DFT results

Q: What does ωB97M-V//ωB97X-D3(BJ) give for the gas-phase dissociative electron attachment e⁻ + BH3(thf) → BH2(thf)⁻ (as loosely held pieces) + H (thf: tetrahydrofuran) (remark: not checked against measurements; a ground state's spin is unsure)?
A: The thermochemical threshold E$_{th}$(0 K) is 4.83 eV.

Q: What does PBEsol on r²SCAN+rVV10 geometries give for H_O at the 180° domain wall on (100) in polar orthorhombic HfO$_{2}$ (space group Pca2_1) (with the tetragonal pattern reversed and the polar layers in register, charge +1, defect at (0.25, 0.75, 0.25) of the non-polar parent's cell, 3-fold O site, one defect per 51 Å² of wall) (remark: not checked against measurements; uncorrected for its images' field, which can attract the wall)?
A: The magnitude of the energy change of the defect from one domain to the other is 0.002 eV.

Task: estimate the r²SCAN result for Rh replacing Al in copper dialuminide (CuAl$_{2}$) (I4/mcm, tetragonal) (chemical-potential range limited by precipitation of the pure elements or by vacancies forming spontaneously, without other compounds as competing phases) (remark: not checked against measurements).
Answer: dissolution energy of Rh from bulk Rh (Cu-rich) -0.98 eV and dissolution energy of Rh from bulk Rh (Al-rich) -0.74 eV

Task: estimate the r²SCAN+rVV10 result for Ru_3 on α-cristobalite SiO$_{2}$(101) with 4.9 F/nm² (lowest in energy among the heaped or upright isomers).
Answer: minimum intra-cluster Ru-Ru bond length 2.20 Å, closest contact with a surface O atom 2.19 Å, cluster charge by Bader (QTAIM) partitioning 0.38 e, net spin magnetisation of the cluster by Hirshfeld partitioning 5.9 μ_B and binding energy of the cluster to the surface, relative to the free cluster in the same frozen geometry (positive if bound) 1.36 eV

Q: What does transition-state theory on HSE06-D3(BJ)//r²SCAN+rVV10 give for SiH4 adsorbed on p(2×2) asymmetric-dimer structure of clean Si(100) (1.18 nm² supercell) (remark: not checked against measurements)?
A: The E$_{a}$(molecular desorption, 250 °C) in the Arrhenius rate law is 0.47 eV, the log10[k$_{des}$,mol (s⁻¹)] at 150 °C is 9.1, the log10[k$_{des}$,mol (s⁻¹)] at 250 °C is 10.2, the log10[k$_{des}$,mol (s⁻¹)] at 350 °C is 10.9 and the log10[k$_{des}$,mol (s⁻¹)] at 450 °C is 11.4.

Task: estimate the ωB97X-D3(BJ) result for the reactant complex of the gas-phase protolysis CoCl2 + N2H4 → Co(NH2NH)Cl + HCl (quartet).
Answer: r_Co–Cl (bond cleaved in the reaction) 2.17 Å, MBO(Co–Cl) for the bond broken during the reaction 0.93, r_H–N (bond cleaved in the reaction) 1.02 Å, MBO(H–N) for the bond broken during the reaction 0.97, Co-N bond distance (bond that forms during the reaction) 2.09 Å and Mayer bond order for the cobalt–nitrogen bond established in the course of the reaction 0.45

Q: What does r²SCAN+rVV10 give for the reaction O-H* + Hf(NMe2)4 → O-Hf(NMe2)3* + HNMe2 (Hf(NMe2)4 = tetrakis(dimethylamido)hafnium) at a full inhibitor layer of acetylacetone (enol) (bound by Hacac + OH* → C5H7O2* + H2O; 3.0 per nm²) on hydroxylated m-ZrO$_{2}$($\bar{1}$11), bridging OH coverage 4.5 nm⁻² (1.33 nm² supercell) (remark: not checked against measurements; the separated products may be too high)?
A: The ΔE$_{r}$ for non-interacting reactants going to non-interacting products is 0.94 eV.

Task: estimate the r²SCAN with a full core hole result for the mean spectrum of 8 random O atoms in amorphous InGaZnO_x (In/Ga/Zn molar ratio 3/1/2) (pristine, quenched model 2, 1 eV broadening, energies calibrated against the measured ZnO peak) (remark: such values missed their lab check; a learned potential made the glass).
Answer: oxygen K-edge XAS onset (0.25 Mb cross-section threshold) 531.92 eV, spectral centroid E$_{c}$ of the oxygen K-edge absorption in the range 528 to 548 eV 538.45 eV, X-ray absorption peak energy E$_{p}$ (O K edge, 1st of 2 peaks) 534.3 eV and energy of the 2nd of 2 maxima in the oxygen K-edge X-ray absorption spectrum 537.0 eV